Computed values

Formula; Symmetry; Case; Method; Remark; Result; experiment
GdSbTe3; Pnma, no. 62; -; r2SCAN+rVV10; -; bulk modulus 37 GPa; -
ZrNbCu; P4/nmm, no. 129; -; r²SCAN; -; energy of formation -0.1 eV per atom; -
Ni4AlSi3; Pm, no. 6; -; r²SCAN; -; energy of formation -0.5 eV per atom; -
WTeS; P-3m1, no. 164; -; r2SCAN+rVV10; -; "lattice thermal conductivity along a at 300 K by the Boltzmann equation in r2SCAN 41.83 W/(m K); lattice thermal conductivity along b at 300 K by the Boltzmann equation in r2SCAN 41.83 W/(m K); lattice thermal conductivity along c at 300 K by the Boltzmann equation in r2SCAN 0.93 W/(m K); free path beyond which half of the heat is carried at 300 K by the Boltzmann equation in r2SCAN 132.5 nm; mean lattice thermal conductivity with one isotope of each element at 300 K by the Boltzmann equation in r2SCAN 29.93 W/(m K); share of the heat-carrying phonons' scattering that is by four-phonon collisions at 300 K by the Boltzmann equation in r2SCAN 2.8 %"; -
HgCdBe2S4; I-42m; -; r²SCAN; -; electronic permittivity by r2SCAN 5.99; -
CaZrN2; R-3m, no. 166; -; r²SCAN; -; "lattice thermal conductivity along a at 300 K by the Boltzmann equation in r2SCAN 14.70 W/(m K); lattice thermal conductivity along b at 300 K by the Boltzmann equation in r2SCAN 14.70 W/(m K); lattice thermal conductivity along c at 300 K by the Boltzmann equation in r2SCAN 8.65 W/(m K); free path beyond which half of the heat is carried at 300 K by the Boltzmann equation in r2SCAN 21.0 nm; mean lattice thermal conductivity with one isotope of each element at 300 K by the Boltzmann equation in r2SCAN 13.00 W/(m K); share of the heat-carrying phonons' scattering that is by four-phonon collisions at 300 K by the Boltzmann equation in r2SCAN 8.2 %"; -
Li2Se2; P63/mmc; (10-11) surface; r²SCAN; -; surface energy 0.3 J/m²; -
Hf2SnN MAX phase; -; (10-11)-oriented surface; r²SCAN; -; work function 3.7 eV; -
Co3ZnN; Pm-3m, no. 221; transition: Curie; r2SCAN linear response, Monte Carlo; -; Curie temperature by linear response 499 K; -
YCu2Sn2; P4/nmm; -; r2SCAN, with independent particles; -; "film's extinction coefficient k at 193 nm 2.17; film's refractive index n at 193 nm 1.12"; -
Y5TeS5; C2/m, no. 12; -; the Boltzmann equation for a metal (on r2SCAN's electron-phonon coupling, with PBEsol's spin-orbit correction); -; "mean free path of electrons at 300 K in r2SCAN, with any correction for spin-orbit coupling 5.6 nm; phonon-limited resistivity at 300 K in r2SCAN, with any correction for spin-orbit coupling 38.69 μΩ cm; resistivity at 300 K of a square wire 8 nm wide in r2SCAN, with any correction for spin-orbit coupling 44.4 μΩ cm; Drude lifetime of the electrons at 300 K in r2SCAN, with any correction for spin-orbit coupling 7.8 fs; ratio of the highest to the lowest resistivity by direction in r2SCAN, with any correction for spin-orbit coupling 1.66; phonon-limited resistivity at 300 K along the best direction in r2SCAN, with any correction for spin-orbit coupling 31.37 μΩ cm"; -
Li2SrSiO4; P3121, no. 152; -; at 0 K, r2SCAN; -; "largest clamped Pockels coefficient r 0.06 pm/V; largest clamped n³r over the permittivity along the field 0.03 pm/V; clamped n³r in the best direction 0.3 pm/V"; -
SrZnBi2; I4/mmm; (100) surface; r²SCAN; -; surface energy 0.5 J/m²; -
Mn2Ge3O8; P4332; temperature: 300; Boltzmann equation in r2SCAN+U; -; "mean width of the phonons, as a share of their frequency, at 300 K by the Boltzmann equation in r2SCAN+U 1.67 %; share of the lattice thermal conductivity that is tunnelling between modes at 300 K by the Boltzmann equation in r2SCAN+U 7.44 %"; -
Sc3PtZn2; P-3m1, no. 164; -; r²SCAN; -; "shear modulus 47 GPa; Young's modulus 122 GPa"; -
ThTi2O6; C2/c, no. 15; gap: HSE06, wavelength: 589, thickness: 500; r2SCAN with independent particles and HSE06's gap, where absorption reaches 1 per μm; by direct transitions alone, 0.15 eV above the indirect gap; photon energy at which absorption reaches 1 per μm 5.12 eV; -
Li2AgAl2; R-3m, no. 166; -; r²SCAN; -; bulk modulus 67 GPa; -
orthorhombic Ba2TmCu3O7; -; (001)-oriented surface; GGA-PBEsol; -; surface energy 0.7 J/m²; -
ScSbTe3; Pnma, no. 62; -; r2SCAN+rVV10; -; bulk modulus 28 GPa; -
wurtzite MgTe; -; -; HSE; -; calculated band gap 3.4 eV; band gap 3.49 eV (β, wurtzite, direct)
HfSiTe; P4/nmm, no. 129; (001)-oriented surface; r2SCAN+rVV10; -; work function 4.8 eV; -
wolframite-type GaTaO4; P2/c, no. 13; -; r²SCAN; -; net moment 0.0 μB per atom; -
Ag5Zn4; I4/mmm, no. 139; (211)-oriented surface; r²SCAN; -; surface energy 1.0 J/m²; -
D1a WNi4; -; -; r2SCAN, from the optical spectrum; -; plasma energy of the free electrons 3.29 eV; -